formula; symmetry; theory; V/N [Å³/atom]
GaNb₆Ge; Pm3̄; DFT-LDA; 16.3
W₃Ge₂Si₄; C2/m; GGA-PBEsol; 13.9
TaHf₇C₅; Cm; MACE-MPA-0 (machine-learned potential); 14.9
SnTiSe₄; P2/m; DFT-LDA; 23.2